Computed values

LaNi4Al (Cmmm) by r²SCAN => E_f -0.42 eV per atom; vs lab value: LaNi4Al (P6/mmm): formation enthalpy -58.6 kcal/mol, or -0.424 eV/atom (aluminum solution calorimetry)
Na₁₄Mn₂O₉ (P3̄, trigonal) by r2SCAN+U => average Bader volume per Na atom 9.2 Å³, average Bader volume per Mn atom 14.0 Å³, average Bader volume per O atom 21.8 Å³
CsRb₃Th₂Te₆ (C2/m, monoclinic) by r2SCAN+rVV10 => 5p-projected electron count per Cs site in the occupied bands 6.0, DOS-weighted average of E − E_VBM over occupied Cs 5p states -7.85 eV, 4p-projected electron count per Rb site in the occupied bands 6.0, DOS-weighted average of E − E_VBM over occupied Rb 4p states -11.13 eV, 6d-projected electron count per Th site in the occupied bands 2.4, 5f-projected electron count per Th site in the occupied bands 0.6
KCaBeBr₅ (C2/c, monoclinic) by HSE => calculated E_g (direct) 5.89 eV, calculated band gap with SOC 5.77 eV, calculated E_g^dir (with SOC) 5.77 eV
CsRbPtF₆ (P3̄1c, trigonal) by r²SCAN => average Bader volume per Cs atom 37.8 Å³, average Bader volume per Rb atom 28.0 Å³, average Bader volume per Pt atom 12.4 Å³, average Bader volume per F atom 17.3 Å³
In2SnS4 (Cmcm) by r²SCAN => B/G ratio 2.28, compressional wave velocity 4.51 km s⁻¹, transverse sound velocity 2.37 km s⁻¹, Debye-averaged speed of sound 2.65 km s⁻¹, Debye temperature (Θ_D) 281 K, theoretical minimum κ_L 0.65 W/(m K)
Zr₂CoNi (Amm2, orthorhombic) by r²SCAN (remark: metallic, and in good metals electrons carry most of the heat) => B/G ratio 4.43, compressional wave velocity 4.86 km s⁻¹, transverse sound velocity 2.02 km s⁻¹, Debye-averaged speed of sound 2.29 km s⁻¹, Debye temperature (Θ_D) 268 K, theoretical minimum κ_L 0.77 W/(m K)
CaFeF₅ (P2₁/c, monoclinic) by r2SCAN+U => average Bader charge of Ca 1.71 e, average Bader charge of Fe 2.16 e, average Bader charge of F -0.77 e
huntite-type YSc₃(BO₃)₄ by r²SCAN => incompressibility 166 GPa
antimony(V) oxide (Sb₂O₅) (Pbam, orthorhombic) by r²SCAN => 5s-projected electron count per Sb site in the occupied bands 0.6, DOS-weighted average of E − E_VBM over occupied Sb 5s states -9.17 eV, 5p-projected electron count per Sb site in the occupied bands 1.1, DOS-weighted average of E − E_VBM over occupied Sb 5p states -5.59 eV, 2p-projected electron count per O site in the occupied bands 5.1, DOS-weighted average of E − E_VBM over occupied O 2p states -2.93 eV
NdNpO₂I₂ (P4mm, tetragonal) by r2SCAN+rVV10 => total magnetic moment μ_tot excluding 4f electrons 0.00 μB per formula unit
Pd6AuBi2 (C2/m) by r²SCAN => free-carrier plasma frequency 4.46 eV, rms Fermi velocity ⟨v_F²⟩^(1/2) 6.03 ×10⁵ m/s, ρλ 15.8 ×10⁻¹⁶ Ω m², min. plasma freq. 3.71 eV, plasma frequency along the direction where it is highest 5.20 eV, best-axis ρλ 12.2 ×10⁻¹⁶ Ω m²
La₂Rh₂AsPO₂ (P4mm, tetragonal) by r²SCAN => bulk modulus B 100 GPa
Rb3Dy2YS6 (C2/m) by r2SCAN+rVV10 => CBM effective mass 0.54 m_e
K₂Mg₃Br₈ (C2/m, monoclinic) by r2SCAN+rVV10 => energy separation ΔE to the next valence band 0.00 eV
SrMg₃GeN₄ (I4₁/a, tetragonal) by r2SCAN shifted to the HSE06 gap => refractive index n (λ → ∞) 2.16, ε_inf 4.69, refractive index at 589 nm 2.25, long-wavelength birefringence 0.039, birefringence Δn at 589 nm 0.050, V_d 19
MnIr₆In₅ (Cmmm, orthorhombic) by r²SCAN => 3d-projected electron count per Mn site in the occupied bands 5.5, DOS-weighted average of E − E_F over occupied Mn 3d states -3.07 eV, 5d-projected electron count per Ir site in the occupied bands 8.2, DOS-weighted average of E − E_F over occupied Ir 5d states -2.91 eV, 5s-projected electron count per In site in the occupied bands 1.0, DOS-weighted average of E − E_F over occupied In 5s states -7.44 eV
Ag₂HgSnTeSe₃ (Cm, monoclinic) by HSE06+SOC => CBM effective mass 0.07 m_e
Ti₄SnC₂S (P6̄m2, hexagonal) by r²SCAN => partial DOS of Ti 3d states at E_F per eV and Ti atom 0.75, partial DOS of Sn 5s states at E_F per eV and Sn atom 0.038, partial DOS of Sn 5p states at E_F per eV and Sn atom 0.26, partial DOS of C 2p states at E_F per eV and C atom 0.048, partial DOS of S 3p states at E_F per eV and S atom 0.040
La₈GaAl₇O₂₄ (Pm3̄m, cubic) by r²SCAN => principal EFG component V_zz at the La site 0.81 ×10²¹ V/m², EFG asymmetry parameter η at the La site 0.00, La quadrupolar coupling constant C_Q (absolute value) 4.03 MHz, highest NQR transition frequency for La 0.863 MHz, principal EFG component V_zz at the Ga site 0.00 ×10²¹ V/m²
Sc₅Mg₂Pd₂Ga (P4/mbm, tetragonal) by r²SCAN => free-carrier plasma energy without interband screening 2.73 eV, smallest principal value of unscreened ħω_p 2.20 eV, lowest volume plasmon energy E_p 12.23 eV, Q_LSP (−ε′/ε″) at 633 nm 0.21, fraction of incident sunlight absorbed by an opaque specimen 41 %, fraction of daylight transmitted by a 10-nm-thick film 29 %
Tl₃Nd₂DyTe₆ (C2/m, monoclinic) by r2SCAN+rVV10 => average Bader charge of Tl 0.50 e, average Bader charge of Nd 1.75 e, average Bader charge of Dy 1.77 e, average Bader charge of Te -1.12 e
ScZn17Al (R3m) by r²SCAN => interband part of Im ε(ω) at a photon energy of 0.5 eV 143, interband part of Im ε(ω) at a photon energy of 0.75 eV 104, interband part of Im ε(ω) at a photon energy of 1 eV 73, interband part of Im ε(ω) at a photon energy of 1.25 eV 44, interband part of Im ε(ω) at a photon energy of 1.5 eV 43, interband part of Im ε(ω) at a photon energy of 2 eV 37
AgPdF₄ (I4/mcm, tetragonal) by r²SCAN => CIELAB lightness L* 54, a* -13, CIELAB yellow-blue coordinate b* 20, C* (CIELAB color) 24